Simulation summary

When the etch step (*Si)3Si• + HBr(g) → (*Si)3SiBr + H(g) (the dangling bond taking Br from HBr) on Si(111) covered by 1 ML F (one per top Si atom) (1.15 nm² cell) is calculated with r²SCAN+rVV10, the zero-point correction to the activation barrier (from the adsorbed state) is -0.15 eV, the zero-point correction to the transition-state energy (relative to the separated reactants) is -0.12 eV, the zero-point correction to the adsorption energy before reaction is 0.03 eV and the zero-point correction to the reaction energy (from the separated reactants to the separated products) is -0.13 eV.
When the gas-phase electron–AlH2(NiPr2) collision process yielding the AlH(NiPr2)⁺ fragment ion, a neutral H atom and 2 free electrons is calculated with ωB97M-V//ωB97X-D3(BJ) (remark: not checked against measurements), the thermochemical threshold energy at 0 K is 9.41 eV.